When a slab model of the orthorhombic Pca21 HfO₂ (001) surface (free-standing, 2 cation layers) (polar axis along c, F⁻ added to the positive face and F substituted for O on the negative face, 1 of each per 26 Å² cell, face polarity as cut) is calculated with HSE06 on r²SCAN+rVV10 geometries (remark: not checked against measurements; the film left that phase as it relaxed, and what it became depends on the search; rough, as the bare film leaves this phase), the energy of reaction of HF with the clean slab to give surface charges and H₂O, per charge pair (negative if downhill) is -1.412 eV.

When a slab model of the orthorhombic Pca21 Hf₀.₅Zr₀.₅O₂ (001) surface (free-standing, 6 cation layers) (c is the polar axis, cation planes alternate between Hf and Zr, added ion pairs (H⁺ on the negative surface, OH⁻ on the positive), 1 per 1×2 cell of 53 Å²) is calculated with r²SCAN on r²SCAN+rVV10 geometries (remark: not checked against measurements; includes the effect of the field from its faces' net charge; rough, as the bare film leaves this phase), the ΔE per surface charge pair added by H₂O uptake, vs. the bare slab (negative if favorable) is -0.517 eV.